DFT results

zinc-blende SiC, P in an interstitial position (P$_\text{i}$), q = +1, no scattering by free electrons or holes / HSE06 (partly with r²SCAN force constants) + T-matrix and Boltzmann transport (remark: the same calculation in r2SCAN missed its lab check on dopants that give free carriers; the defect's scattering is probably a little low; may not be converged in the phonon mesh; from a small supercell, whose images affect the defect strongly) / phonon thermal conductivity at 300 K and a defect density of 1 × 10¹⁷ cm⁻³: 538 W/m·K / κ$_{L}$ at 300 K with 1 × 10¹⁸ defects/cm³: 511 W/m·K / lattice thermal conductivity (LTC) with 1 × 10^19 defects/cm^3 at T = 300 K: 383 W/m·K / phonon thermal conductivity at 300 K and a defect density of 1 × 10²⁰ cm⁻³: 192 W/m·K